First-principles data

GAM run on Pb3SnSeTe3 (space group P4/mmm), +1% equibiaxial strain in (001) (remark: without LO-TO splitting) finished: highest-frequency Γ mode without LO–TO splitting = 106 cm-1